First-principles data

Crystal & Symmetry & Functional & Energy of formation [eV/atom] & experimental value \\
\hline
SbO2 & Pna21 & r2SCAN meta-GGA & -1.50 & formation enthalpy = -907.5 kJ/mol for Sb2O4 (cervantite, 298.15 K) \\
filled skutterudite LaOs$_4$Sb$_{12}$ & - & revPBE+D3 & -0.23 & - \\
LaAuSb2 & P4/nmm & BEEF-vdW & -0.75 & - \\
orthorhombic SSn & Pnma, orthorhombic & HSEsol & -0.47 & formation enthalpy = -100 kJ/mol, or -0.518 eV/atom (298 K) \\